First-principles data

Q: What does r²SCAN give for SmAgTe$_{2}$ (samarium silver telluride) (space group P$\bar{3}$m1, #164)?
A: The ΔE$_{f}$ is -1.1 eV/atom.

Q: What does GGA-PBE give for Ta$_{5}$C$_{4}$ (tantalum carbide) (space group I4/m, #87)?
A: The ΔE$_{f}$ is -0.6 eV/atom.

Q: What does GGA-PBE give for SnRuS (tin ruthenium sulfide) (space group P2$_{1}$/c, #14)?
A: The ΔE$_{f}$ is -0.3 eV/atom.

Task: estimate the GGA-PBE result for intermetallic PdPt$_{4}$Ga$_{3}$ (space group Cmmm, #65).
Answer: ΔE$_{f}$ -0.6 eV/atom

Task: estimate the r2SCANh result for Ge(SO$_{4}$)$_{2}$ (space group P2$_{1}$/c, #14).
Answer: ΔE$_{f}$ -1.4 eV/atom

Task: estimate the r²SCAN result for Hf$_{2}$GeO$_{6}$ (space group C2/c, #15).
Answer: ΔE$_{f}$ -3.1 eV/atom

Task: estimate the r²SCAN result for NaSnAs (sodium tin arsenide) (space group P6$_{3}$mc, #186).
Answer: ΔE$_{f}$ -0.4 eV/atom

Q: What does r2SCAN+rVV10 give for beta-Cu$_{2}$HgI$_{4}$?
A: The ΔE$_{f}$ is -0.2 eV/atom.